DFT results

crystal & symmetry & case & theory & remark & result \\
\hline
SnNi$_2$S$_3$ & P$\bar{3}$m1 & - & HSE12s & doubtful: it relaxed to a cell whose proportions differ from the given one's by over 8% & calculated band gap 2.05 eV \\
La$_6$UO$_{12}$ & R$\bar{3}$ & point defect H$_{\mathrm{i}}^{×}$, 38-atom supercell & PBEsol & - & largest shift of a host atom 0.252 Å \\
Rh5Si3 & Pbam & (010) surface, 15.2 Å film & WC & - & density of states within about 0.2 eV of the Fermi level 0.572 states/eV per atom \\
BiInTe$_3$ & P$\bar{1}$ & point defect V$_{\mathrm{Bi}}^{×}$, 30-atom supercell, referenced to the pure elements & r2SCAN+D3(BJ) & - & defect formation energy 1.42 eV \\
Cd3SnSe4 & I-42m & - & N12 & doubtful: it includes the strain energy of another functional's geometry & energy of formation -0.42 eV per atom \\
UIrGa$_5$ & P4/mmm & point defect Si$_{\mathrm{Ga}}$ (12-fold site), 1/20 substitution & PBEsol & - & substitution energy -0.10 eV \\
TiVO$_4$ & P2$_1$/m & - & HSE06 & - & volume 15.9 Å³ per atom \\
Zr6RuBi2 & P31m & Sc substituting for Zr (13-fold site), 1 in 18 & PBEsol & - & substitution energy -0.19 eV \\
Ga$_5$AlP$_3$As$_3$ & P3m1 & point defect V$_{\mathrm{As}}^{×}$ (site 1 of 3), 36-atom supercell & r²SCAN & - & calculated gap between filled and empty levels 0.000 eV \\
Ca3Pd4Al4 & I-42m & - & HSE06 & - & density of states within about 0.4 eV of the Fermi level 0.410 states/eV per atom \\
CaHOF(1 0 0) slab & Pmn2$_1$ & film thickness 5.3 Å & HSE06 & - & electron affinity 1.14 eV \\
Sn$_4$Ge$_3$ & P1 & - & r²SCAN & - & lattice constant a 4.374 Å; lattice constant b 7.590 Å; lattice constant c 13.12 Å \\
HfTi3C2N2 & P4mm & (110) surface, 8.7 Å film & vdW-DF-C09 & doubtful: it includes the strain energy of another functional's geometry & surface energy 1.82 J/m² \\
Pt$_5$Zn & P4/mmm & point defect Pd$_{\mathrm{Pt}}$ (site 2 of 3), 1/20 substitution & r²SCAN & - & density of states within about 0.4 eV of the Fermi level 1.001 states/eV per atom \\
SrRuIr$_2$Ga$_4$ & R$\bar{3}$m & point defect Co$_{\mathrm{Ru}}$, 1/4 substitution & r²SCAN & - & density of states within about 0.4 eV of the Fermi level 0.355 states/eV per atom \\
MnBiSe$_2$I & C2/m & - & GW (G₀W₀@r2SCAN) & not the ground state & calculated widest gap near the Fermi level 1.599 eV; calculated gap between filled and empty levels 1.599 eV \\